Calculated properties

crystal	symmetry	functional	mixing energy relative to MgCu₂SiS₂Se₂ and MgCu₂SiS₂Te₂ in the Fmm2 structure [meV atom⁻¹]
monoclinic MgCu₂SiS₂TeSe	Cm	PBEsol+D3(BJ)	2.080